Calculated properties

rhombohedral ordered Ba₀.₅Sr₀.₅F (space group R3̄m) by hybrid DFT (HSE06) → ΔH_f -2.98 eV atom⁻¹